With hybrid DFT (HSE06), we obtain for a V_O carrying 2 extra H atoms near the interface of HfO₂/SiO₂ on a Si₀.₇₅Ge₀.₂₅(001) substrate strained to Si (at a depth of 1.3 Å in a-SiO₂ from interface 1, its boundary with the upper Si₀.₇₅Ge₀.₂₅(001) surface) (remark: one site in one model; shallow levels aren't counted) a stable charge across the gap of Si0.75Ge0.25 of 0.00 e.
With hybrid DFT (HSE06), we obtain for N on Si's site with added H near the interface of pseudomorphic Si0.75Ge0.25 on Si(001) (0.3 Å into the Si0.75Ge0.25 from interface 1) (remark: one site in one model; shallow levels aren't counted; the passivant doesn't stay bonded at the defect) a stable charge across the gap of Si0.75Ge0.25 of 0.00 e.
Calculations on a Si dangling bond (backed by two Si and one O) with added Cl near the interface of SiO2 on Si0.75Ge0.25(001) strained to Si (depth in Si₀.₇₅Ge₀.₂₅ = 0.8 Å, relative to interface 2) with HISS (remark: one site in one model; shallow levels aren't counted; a lower structure may be missing) yield a stable charge across the gap of Si0.75Ge0.25 of 0.00 e.